- reaction cyclo[CH2CH2CHCHCH]* → CpH* + H* on Si-terminated ZrSi2(021) (axes c < a < b): harmonic transition-state theory on rev-vdW-DF2 (remark: this method missed its lab check on barriers) log10(k1/s⁻¹), forward step, T = 200 °C 3.0, log10(k1/s⁻¹), forward step, T = 300 °C 4.8, log10(k1/s⁻¹), forward step, T = 400 °C 6.0, log10 of the reverse reaction rate per site in s⁻¹ at unit coverages and 300 °C 2.9
- the reaction SiH2* → SiH* + H* on Co/Si-terminated CoSi2(110): harmonic transition-state theory on optB88-vdW//rev-vdW-DF2 (remark: the same calculation in rev-vdW-DF2 missed its lab check on barriers; the saddle has no imaginary mode on a rigid slab) log10(k1/s⁻¹), forward step, T = 200 °C 12.2, log10(k1/s⁻¹), forward step, T = 300 °C 12.3, log10(k1/s⁻¹), forward step, T = 400 °C 12.4, log10 of the reverse reaction rate per site in s⁻¹ at unit coverages and 300 °C 9.7
- the reaction SiHBr3* → SiBr3* + H* on Si-terminated Mo5Si3(110): harmonic transition-state theory on RPBE//rev-vdW-DF2 (remark: the saddle is mainly another motion than the bond's breaking; the reactant is unbound in this method, so this means little) log10(k1/s⁻¹), forward step, T = 200 °C 10.8, log10(k1/s⁻¹), forward step, T = 300 °C 11.1, log10(k1/s⁻¹), forward step, T = 400 °C 11.3
- H loss from adsorbed SiHCl₃ to give SiCl₃* and H* on the Co/Si termination of CoSi(100) in the presence of preadsorbed Si (13.7 atoms nm⁻²), lateral cell area: 1.17 nm²: harmonic transition-state theory on optB88-vdW//rev-vdW-DF2 (remark: the same calculation in rev-vdW-DF2 missed its lab check on clean surfaces' barriers; may be too fast, as any rise to the separated fragments isn't counted) log10(k1/s⁻¹), forward step, T = 200 °C 5.5, log10(k1/s⁻¹), forward step, T = 300 °C 6.7, log10(k1/s⁻¹), forward step, T = 400 °C 7.6, log10 γ at 300 °C, γ = reaction probability per gas-surface collision -4.7
- Si₃H₈* dissociation into SiH₃SiH₂SiH₂* and H* on Si-terminated TaSi₂(101̄2) with 15.7 preadsorbed F atoms per nm², lateral cell area: 1.53 nm²: harmonic transition-state theory on RPBE//rev-vdW-DF2 (remark: the surface itself rearranges; the layer rearranges into a lower form than its reference; an adsorbed state may be short-lived; it may split as it lands; the layer has a lower arrangement that the search missed; counts from the reactant's rearranged layer; the search may have missed a lower arrangement of the layer; may include a further rebuilding of the surface; the reactant is unbound in this method, so this means little) log10(k1/s⁻¹), forward step, T = 200 °C 0.7, log10(k1/s⁻¹), forward step, T = 300 °C 2.7, log10(k1/s⁻¹), forward step, T = 400 °C 4.2
- the reaction CH3CH2CH2CH* → CH3CH2CH2C* + H* on Si/Ti-terminated C54-TiSi2(131) (axes a < b < c): harmonic transition-state theory on r2SCAN+rVV10//rev-vdW-DF2 (remark: the same calculation in rev-vdW-DF2 missed its lab check on barriers) log10(k1/s⁻¹), forward step, T = 200 °C 5.0, log10(k1/s⁻¹), forward step, T = 300 °C 6.5, log10(k1/s⁻¹), forward step, T = 400 °C 7.5, log10 of the reverse reaction rate per site in s⁻¹ at unit coverages and 300 °C 7.6
- H₂O₂* → OOH* + H* on Rh(111) at a MeCp precoverage of 1.9 nm⁻², lateral cell area: 1.57 nm²: harmonic transition-state theory on r2SCAN+rVV10//rev-vdW-DF2 (remark: the same calculation in rev-vdW-DF2 missed its lab check on clean surfaces' barriers; the slab's lower magnetic state isn't used) log10(k1/s⁻¹), forward step, T = 200 °C 9.0, log10(k1/s⁻¹), forward step, T = 300 °C 9.6, log10(k1/s⁻¹), forward step, T = 400 °C 10.1
- reaction Mo(C6H6)2* + O* → Mo(C6H6)* + cyclo[CH(O)CHCHCHCHCH]* on Mo(111): harmonic transition-state theory on rev-vdW-DF2 (remark: this method missed its lab check on barriers; the path may rise further; only an estimate, as no saddle converged) log10 of the site-normalized forward rate constant in s⁻¹ at unit coverages, 200 °C 3.9, log10 of the site-normalized forward rate constant in s⁻¹ at unit coverages, 300 °C 5.3, log10 of the site-normalized forward rate constant in s⁻¹ at unit coverages, 400 °C 6.3, log10 of the reverse reaction rate per site in s⁻¹ at unit coverages and 300 °C -20.3
- step HF* + O* → OH* + F* on the (100) facet of Ir: harmonic transition-state theory on optB88-vdW//rev-vdW-DF2 (remark: the same calculation in rev-vdW-DF2 missed its lab check on barriers; no saddle was found on the path) log10 of the site-normalized forward rate constant in s⁻¹ at unit coverages, 200 °C 12.1, log10 of the site-normalized forward rate constant in s⁻¹ at unit coverages, 300 °C 12.0, log10 of the site-normalized forward rate constant in s⁻¹ at unit coverages, 400 °C 12.0
- the reaction CH2N* → CH2* + N* on Sc/Si-terminated ScSi(010) (axes c < a < b): harmonic transition-state theory on rev-vdW-DF2 (remark: this method missed its lab check on barriers) log10(k1/s⁻¹), forward step, T = 200 °C 1.0, log10(k1/s⁻¹), forward step, T = 300 °C 3.0, log10(k1/s⁻¹), forward step, T = 400 °C 4.4, log10 of the reverse reaction rate per site in s⁻¹ at unit coverages and 300 °C 3.9
- reaction Al(N(CH3)2)2(CH3O)* → Al(N(CH3)2)2* + CH3O* on Al-terminated D023-ZrAl3(110): harmonic transition-state theory on rev-vdW-DF2 (remark: this method missed its lab check on barriers) log10(k1/s⁻¹), forward step, T = 200 °C 5.9, log10(k1/s⁻¹), forward step, T = 300 °C 7.3, log10(k1/s⁻¹), forward step, T = 400 °C 8.3, log10 of the reverse reaction rate per site in s⁻¹ at unit coverages and 300 °C 7.0, log10 γ at 300 °C, γ = reaction probability per gas-surface collision 0.0
- CF₃C(O)CC(CF₃)O* → CF₂C(O)CC(CF₃)O* + F* on θ-CuAl₂(101) (Al/Cu-terminated): harmonic transition-state theory on RPBE//rev-vdW-DF2 log10(k1/s⁻¹), forward step, T = 200 °C 9.2, log10(k1/s⁻¹), forward step, T = 300 °C 9.8, log10(k1/s⁻¹), forward step, T = 400 °C 10.2, log10 of the reverse reaction rate per site in s⁻¹ at unit coverages and 300 °C -7.5